Q: What does GGA-PBE give for Hf2SnSiO8 (Pmm2) (remark: doubtful: the cell and its end members may not have kept one structure)?
A: The energy of mixing from HfSiO4 and HfSnO4 in the Pmma structure is 0.834 meV/atom.